Computed values

[revPBE] α-PbO, 2D slab, 4 layers thick: electron affinity = 2.4 eV
[DFT-PBEsol] (010)-oriented CdNa2Cl4 surface (space group Pbam, orthorhombic), 5.9-Å-thick slab: electron affinity = 3.0 eV
[DFT-PBE] InGaAl2N4 (space group I-4), (100) surface, 11.5 Å film: electron affinity = 4.4 eV
[DFT-PBE] PtCs2Br6, thin film exposing the (110) face, around 8 Å in thickness, indices relative to the ordered structure's axes, outermost Br exchanged for I: electron affinity = 4.7 eV
[DFT-PBEsol] PtSe2, 2D slab: electron affinity = 4.3 eV
[HSE06@PBE] LaSi2TaO8 (space group I-4m2), (100) surface, 3.4 Å film: electron affinity = 4.2 eV
[revPBE] (010)-oriented Sb4Se3Te3 surface (space group C2/m, monoclinic), 4.2-Å-thick slab: electron affinity = 3.5 eV
[optB88-vdW] BeCl2 (space group P-3m1, trigonal), 2D slab, 1 monolayer: electron affinity = 1.9 eV
[RPBE] Zn4S3Te (space group P3m1), (11-20) surface, 3.9 Å film: electron affinity = 2.5 eV
[DFT (LDA)] (0001)-oriented layered hexagonal AlN surface, 18.8-Å-thick slab: electron affinity = 2.3 eV; vs measured: AlN (phase not stated): electron affinity 1.9 eV (clean surface, approximate)
[DFT-r2SCAN] (11-20)-oriented ZnHgS2 surface (space group R3m, rhombohedral), 5.9-Å-thick slab: electron affinity = 4.2 eV
[DFT-PBE] Si2AsP, 2D slab (remark: doubtful): electron affinity = 3.9 eV